Calculated properties

Formula, Space group, Theory, Bulk elastic modulus [GPa], experiment
CaCd7O8, P3m1, r²SCAN, 92, -
BeTe, Cmc21, r²SCAN, 59, BeTe (F-43m): bulk modulus 66.8 GPa